Q: What does r2SCAN+rVV10 shifted to the HSE06 gap give for orthorhombic La₂AgInSe₅ in Pnma, no. 62?
A: The theoretical absorption onset energy minus bandgap is 0.14 eV, the threshold energy for direct absorption of 10 per micrometer is 2.37 eV, the direct absorption coefficient at 589 nm is 5.0 per μm and the photovoltaic efficiency limit of a 0.5 μm film from direct optical transitions is 26.4 %.

Task: estimate the DFT-r2SCAN result for orthorhombic LiCu₂F₅ in Cmcm, no. 63.
Answer: CBM effective mass 7.60 m₀